Computed values

CuAsSe4 in #109; DFT (r2SCAN); average volume per atom 23 Å^3/atom
VCsI6 in #216; PET-OMat-S (machine-learned potential); average volume per atom 48 Å^3/atom
BiCd3Cl3 in #6; vdW-DF3-opt2 (remark: doubtful: the cells may differ in a second way, such as a distortion that only some of them made, so their differences needn't come from the stated change); average volume per atom 31 Å^3/atom
TaYN2O in #26; DFT (PBEsol); average volume per atom 13 Å^3/atom